| crystal | system | method | remark | result |
|---|---|---|---|---|
| clean (100) surface of silicon with buckled dimers in a p(2×2) arrangement | one impact of a neutral 25 eV Kr atom, incident along the normal, aimed at a point 0.1 Å from the highest Si atom, on a line that passes 0.10 Å from Si at the top and 1.82 Å from Si 1.4 Å below the top, slab at 0 K, depths below the host's highest atom, negative above it | r2SCAN molecular dynamics | one trajectory, not a mean | projectile nearest-neighbour distance after 1.3 fs 3.91 Å; projectile nearest-neighbour distance after 9.9 fs 3.26 Å; projectile nearest-neighbour distance after 18.5 fs 2.63 Å; projectile nearest-neighbour distance after 27.4 fs 2.08 Å; projectile nearest-neighbour distance after 37.3 fs 1.80 Å; projectile nearest-neighbour distance after 51.5 fs 2.37 Å |
| α-quartz SiO2(0001) with 9.7 geminal silanols per nm² after substituting Cl for 9.7 OH per nm² | one impact of a neutral 50 eV Ar atom, incident along the normal, aimed at a point 0.1 Å from the highest Si atom, on a line that passes 1.31 Å from Cl 1.5 Å above the top and 0.10 Å from Si at the top, slab at 0 K, depths below the host's highest atom, negative above it | r2SCAN molecular dynamics | one trajectory, not a mean | projectile nearest-neighbour distance after 0.8 fs 3.66 Å; projectile nearest-neighbour distance after 5 fs 3.06 Å; projectile nearest-neighbour distance after 9.2 fs 2.50 Å; projectile nearest-neighbour distance after 13.4 fs 2.01 Å; projectile nearest-neighbour distance after 17.8 fs 1.74 Å; projectile nearest-neighbour distance after 23.7 fs 1.80 Å |
| bare non-crystalline InGaZnO4 | one impact of a neutral 25 eV H atom, incident along the normal, aimed at a point 0.1 Å from the highest In atom, on a line that passes 1.69 Å from O at the top and 0.10 Å from In 1.2 Å below the top, slab at 0 K, depths below the host's highest atom, negative above it | r2SCAN molecular dynamics | the pseudopotentials make the closest collision's repulsion too high; one trajectory, not a mean; a learned potential made the glass | projectile nearest-neighbour distance after 5.4 fs 1.25 Å; projectile nearest-neighbour distance after 6.4 fs 1.89 Å; projectile nearest-neighbour distance after 7.3 fs 2.48 Å; projectile nearest-neighbour distance after 8.2 fs 2.95 Å |
| bare W(100) | one impact of a neutral 25 eV He atom, incident along the normal, on a line that passes 0.93 Å from W at the top and 1.44 Å from W 1.5 Å below the top, slab at 0 K, depths below the host's highest atom, negative above it | r2SCAN molecular dynamics | one trajectory, not a mean | projectile nearest-neighbour distance after 12.5 fs 1.68 Å; projectile nearest-neighbour distance after 14.6 fs 1.47 Å; projectile nearest-neighbour distance after 22 fs 1.04 Å; projectile nearest-neighbour distance after 55.8 fs 1.54 Å; projectile nearest-neighbour distance after 112.9 fs 1.63 Å; projectile nearest-neighbour distance after 186.1 fs 1.72 Å |
| fluorinated monoclinic HfO2(-111) with 18.3 × 10¹⁴ F atoms/cm² | one impact of a neutral 50 eV Ar atom, incident at 75° from the normal, on a line that passes 0.66 Å from F 1.8 Å above the top and 1.29 Å from F 1.0 Å above the top, slab at 0 K, depths below the host's highest atom, negative above it | r2SCAN molecular dynamics | one trajectory, not a mean | projectile nearest-neighbour distance after 99.2 fs 3.50 Å |
| WSe2 monolayer | one impact of a neutral 50 eV Ar atom, incident along the normal, on a line that passes 1.12 Å from Se at the top and 1.16 Å from W 1.7 Å below the top, slab at 0 K, depths below the host's highest atom, negative above it | r2SCAN molecular dynamics | one trajectory, not a mean | projectile nearest-neighbour distance after 23.7 fs 1.65 Å; projectile nearest-neighbour distance after 30.3 fs 1.65 Å; projectile nearest-neighbour distance after 90.8 fs 2.11 Å; projectile nearest-neighbour distance after 173.2 fs 3.15 Å; projectile nearest-neighbour distance after 243.8 fs 2.49 Å; projectile nearest-neighbour distance after 300.1 fs 4.28 Å |
| Mo(110), with half a layer of O in threefold hollows (2×1) | one impact of a neutral 25 eV Ar atom, incident along the normal, on a line that passes 0.97 Å from Mo 0.1 Å below the top and 1.70 Å from Mo at the top, slab at 0 K, depths below the host's highest atom, negative above it | r2SCAN molecular dynamics | one trajectory, not a mean | projectile nearest-neighbour distance after 38 fs 1.77 Å; projectile nearest-neighbour distance after 53.2 fs 2.22 Å; projectile nearest-neighbour distance after 65.1 fs 2.48 Å; projectile nearest-neighbour distance after 76.2 fs 2.91 Å; projectile nearest-neighbour distance after 97.8 fs 3.45 Å; projectile nearest-neighbour distance after 108.6 fs 3.82 Å |
| reconstructed F-terminated amorphous Al2O3 | one impact of a neutral 25 eV Ar atom, incident along the normal, aimed at a point 0.1 Å from the highest Al atom, on a line that passes 0.84 Å from F 1.3 Å above the top and 0.10 Å from Al at the top, slab at 0 K, depths below the host's highest atom, negative above it | r2SCAN molecular dynamics | one trajectory, not a mean; a learned potential made the glass | projectile nearest-neighbour distance after 1.2 fs 3.23 Å; projectile nearest-neighbour distance after 7.1 fs 2.61 Å; projectile nearest-neighbour distance after 13 fs 2.03 Å; projectile nearest-neighbour distance after 20.4 fs 1.65 Å; projectile nearest-neighbour distance after 29.5 fs 1.95 Å; projectile nearest-neighbour distance after 41.2 fs 1.88 Å |
| bare TiN(100) surface | one impact of a neutral 5 eV H atom, incident along the normal, on a line that passes 1.08 Å from N at the top and 1.12 Å from Ti 0.2 Å below the top, slab at 0 K, depths below the host's highest atom, negative above it | r2SCAN molecular dynamics | one trajectory, not a mean; leaves out the loss to the electrons, which may be larger | projectile nearest-neighbour distance after 13 fs 1.09 Å; projectile nearest-neighbour distance after 15.2 fs 0.94 Å; projectile nearest-neighbour distance after 19.7 fs 1.51 Å; projectile nearest-neighbour distance after 22 fs 2.04 Å; projectile nearest-neighbour distance after 24.3 fs 2.62 Å; projectile nearest-neighbour distance after 28.9 fs 3.82 Å |
| bare MgO(100) surface | one impact of a neutral 25 eV Ar atom, incident along the normal, aimed at a point 0.1 Å from the highest atom, which is O, on a line that passes 0.09 Å from O at the top and 0.10 Å from Mg 2.1 Å below the top, slab at 0 K, depths below the host's highest atom, negative above it | r2SCAN molecular dynamics | one trajectory, not a mean | projectile nearest-neighbour distance after 59.8 fs 2.48 Å; projectile nearest-neighbour distance after 81.1 fs 2.84 Å; projectile nearest-neighbour distance after 98.6 fs 2.90 Å; projectile nearest-neighbour distance after 116.4 fs 2.68 Å; projectile nearest-neighbour distance after 131.4 fs 2.91 Å; projectile nearest-neighbour distance after 146.4 fs 3.49 Å |